| Formula | Space group | Functional | Shear elastic modulus [GPa] | Young's modulus [GPa] | Poisson coefficient | Theoretical density [g/cm3] | Bulk modulus −V(∂P/∂V) [GPa] | Universal elastic anisotropy (AU) |
|---|---|---|---|---|---|---|---|---|
| Mn2Ir | No. 63 | DFT (r2SCAN) | 101 | 250 | 0.23 | 12.1 | 157 | 0.76 |
| EuNiGe2 | No. 63 | DFT (r2SCAN) | 50.1 | 126 | 0.26 | 7.89 | 86.7 | 0.20 |
| Mg6RhBi2 | No. 189 | DFT (r2SCAN) | 13.9 | 38.1 | 0.37 | 5.39 | 48.5 | 0.09 |
| SmOCl | No. 129 | DFT (r2SCAN) | 41.0 | 106 | 0.29 | 6.26 | 83.5 | 0.69 |
| Ni3Pt | P63/mmc | DFT (r2SCAN) | 80.0 | 212 | 0.33 | 12.9 | 206 | 0.39 |
| ScCo2SiC | Cmcm | DFT (r2SCAN) | 92.7 | 240 | 0.30 | 5.68 | 196 | 0.42 |
| La2IrPdGe4 | No. 38 | DFT (r2SCAN) | 42.4 | 112 | 0.32 | 8.57 | 104 | 0.19 |
| BaPdCl4 | Pbcn | r²SCAN+rVV10 | 11.4 | 30.3 | 0.33 | 4.02 | 29.0 | 0.63 |
| MgPd3In2 | P-3m1 | DFT (r2SCAN) | 37.9 | 103 | 0.36 | 9.39 | 126 | 2.6 |
| Sc6RuSb2 | No. 189 | DFT (r2SCAN) | 42.3 | 108 | 0.28 | 5.09 | 80.8 | 0.32 |
| K3Ag3Ta2Se8 | No. 15 | r²SCAN+rVV10 | 7.8 | 20.7 | 0.33 | 5.04 | 19.2 | 2.0 |
| HoRh | Pm-3m | DFT (r2SCAN) | 38.8 | 106 | 0.36 | 11.5 | 125 | 0.01 |
| Ti5TaFe4 | P4/mmm | DFT (r2SCAN) | 96.7 | 248 | 0.28 | 7.83 | 191 | 0.34 |
| MnCr2TiO6 | No. 146 | r²SCAN+U | 92.7 | 242 | 0.31 | 4.91 | 207 | 0.03 |
| Sr7Sb3N2 | No. 139 | r²SCAN+rVV10 | 28.5 | 71.0 | 0.24 | 4.72 | 46.3 | 0.07 |
| C10H28ClN5O11S | No. 5 | r²SCAN+rVV10 | 7.9 | 21.1 | 0.34 | 1.63 | 19.8 | 1.2 |